Computed values

| formula | system | theory | remark | barrier height measured from the adsorbed state [eV] | transition-state level, with the zero of energy at the separated reactants [eV] |
|---|---|---|---|---|---|
| (0001)-oriented β-Si₃N₄ surface exposing 6.0 Si-H sites/nm² and 6.0 NH sites/nm² | reaction N-H* + RuCp2 → N-Ru(C5H5)* + CpH (RuCp2 = bis(cyclopentadienyl)ruthenium), lateral cell area: 1.50 nm² | ωB97M-V//r²SCAN+rVV10 | r2SCAN+rVV10 missed its lab check on barriers | 3.49 | 2.74 |